First-principles data

Formula & Case & Functional & Remark & Passivation reaction energy (negative if exothermic) exchanging atoms with trigonal Se and grey As (Fermi level at mid-gap of GaAs) [eV] \\
\hline
As dangling bond (backed by two Ga) with Se in place of the As near the interface of Al2O3 on As-terminated GaAs(001) & 0.7 Å below the upper Al$_{2}$O$_{3}$/As-terminated GaAs(001) interface (interface 1), in the GaAs & HISS & one site in one model; not checked against measurements & -1.14 \\